First-principles data

Zr4N5, (100)-cut slab, ≈11-Å-thick layer by HSE -> work function Φ 2.15 eV
tetragonal Mo2RhNi(100) surface (I4/mmm, tetragonal), thickness t = 7.5 Å by rMS-RPBEl -> work function Φ 4.20 eV
tetragonal YTiGe(100) surface (I4/mmm, tetragonal), thickness t = 8.0 Å by HSE -> electronic density of states near the Fermi level (within about 0.2 eV) 0.331 states/eV per atom, spin polarization P close to the Fermi level 57.60 %, maximum local spin moment 1.618 μ_B
orthorhombic Cs2PdAuO4(010) surface (Amm2, orthorhombic), thickness t = 5.2 Å by r²SCAN -> γ_surf 0.15 J m-2
tetragonal YBiSe(100) surface (P4/nmm, tetragonal), thickness t = 10.6 Å by r²SCAN -> average nearest-neighbour interatomic distance 2.928 Å, slab thickness between the outermost nuclei 9.399 Å, shortest interatomic distance d_min 2.700 Å
orthorhombic CoNi3(100) surface (Imm2, orthorhombic), thickness t = 6.1 Å by PET-OMat-S (machine-learned potential) -> γ_surf 2.45 J m-2
monoclinic Pb2Sn4ZnHgSe8 (C2/m, monoclinic) by PET-OMat-S (machine-learned potential) -> K_0 48 GPa
tetragonal CaAg5F8 (I-4, tetragonal), Cl atom occupying a F lattice site (2-fold site), site fraction 1/16 by r²SCAN -> substitutional energy 1.15 eV
cubic Ti3AuH3 (Pm-3n, cubic), Mo atom occupying a Ti lattice site, site fraction 1/12 by r²SCAN -> length of lattice vector a 5.267 Å, mean dopant–neighbour distance over the 4 closest atoms 1.827 Å, change in cell volume per atom -0.132 %
monoclinic NbW2S4Te2 (Cm, monoclinic), two-dimensional structure, 1 ML by BEEF-vdW -> work function Φ 5.56 eV
6R-tantalum disulfide (R3m, rhombohedral), Er atom occupying a Ta lattice site (site 1 of 2), site fraction 1/8 by rVV10 -> length of lattice vector a 3.453 Å, unit-cell parameter c 35.72 Å, mean dopant–neighbour distance over the 6 closest atoms 2.616 Å, change in cell volume per atom 3.399 %
trigonal SrCaS2O8 (P-3m1, trigonal), F atom occupying an O lattice site (1-fold site), site fraction 1/24 by r²SCAN -> substitutional energy 1.40 eV